## α-cristobalite SiO₂(101) slab terminated by 4.9 single Si–OH groups per nm² of surface, etch step (*O)3Si(SH) + HF(g) + H2O(g) → (*O)2SiF(SH) + *OH + H2O(g) (HF breaking the Si-O back bond, with H2O as the proton's relay), simulation box with 1.63 nm² in-plane area
HSE06-D3(BJ)//r2SCAN+rVV10 with a ωB97M-V cluster correction results
remark: r2SCAN+rVV10 missed its lab check on barriers; a better way to the gas may need less
overall barrier height (greatest energy of any state above any preceding one, desorption steps included): 1.75 eV

## Pt(111) with 3.7 Br per nm² on its terrace, etch step *PtBr + *Br → PtBr2(g) (the Pt is an adatom, and takes Br from the terrace), 1.07 nm² cell
RPBE//r2SCAN+rVV10 results
remark: not checked against measurements; its electronic state is in doubt; other bonds change too; the open-shell product is less sure; the saddle may be that of another motion
overall barrier height with desorption, max(Ej − Ei) for state j after state i: 1.67 eV

## N in-diffusion at Si-terminated C54 TiSi₂(111), axes a < b < c, 1.5 N atoms/nm², from its most stable site on the surface to that up to 2.15 Å deep
BEEF-vdW on rescaled rev-vdW-DF2 geometries results
remark: not checked against measurements; the clean surface is partly reconstructed
overall ΔE‡ (no ZPE correction): 1.20 eV

## Si(111) covered by 1 ML H (one per top Si atom), etch step (*Si)SiH2F → *SiF + SiH2(g) (SiH2 leaving), periodic surface cell, 1.15 nm² in area
ωB97M-V//r2SCAN+rVV10 with a CCSD(T) cluster correction results
remark: r2SCAN+rVV10 missed its lab check on barriers; a structure isn't fully relaxed; the products lie above the transition state; the saddle covers only part of the step
overall barrier height with desorption, max(Ej − Ei) for state j after state i: 2.89 eV

## inward diffusion of C at the Ir(111) surface, 1.7 C atoms/nm², from its most stable site up to 2.15 Å deep to that 2.15 to 4.3 Å deep
BEEF-vdW on rescaled rev-vdW-DF2 geometries results
overall ΔE‡ (no ZPE correction): 2.82 eV

## outward diffusion of N at the Mo(110) surface, the most weakly bound atom of an adsorbed layer of 5.3 N atoms/nm² (3 per cell), with the others left on the surface, from its most stable site 2.15 to 4.3 Å deep to that up to 2.15 Å deep
RPBE on rescaled rev-vdW-DF2 geometries results
remark: not checked against measurements
overall ΔE‡ (no ZPE correction): 1.22 eV

## hydroxylated monoclinic-phase HfO₂ (1̄11), OH site density 2.3 per nm² terminal plus 2.3 per nm² bridging, reaction O-H* + Hf(NMe2)4 → O-Hf(NMe2)3* + HNMe2 (first ligand exchange), slab model with a 1.31 nm² lateral cell
ωB97M-V//r2SCAN+rVV10 results
remark: r2SCAN+rVV10 missed its lab check on barriers; includes a rearrangement after desorption
overall kinetic barrier for reaction and desorption (largest cumulative climb between any state and a later one): 0.12 eV

## inward diffusion of O at the Al-terminated Al3Ta(110) surface, the most weakly bound atom of an adsorbed layer of 10.0 O atoms/nm² (7 per cell), with the others left on the surface, from its most stable site up to 2.15 Å deep to that 2.15 to 5 Å deep
RPBE on rescaled rev-vdW-DF2 geometries results
remark: not checked against measurements; metastable, as a structure with another adatom moved lies over 1 eV lower
overall ΔE‡ (no ZPE correction): 1.92 eV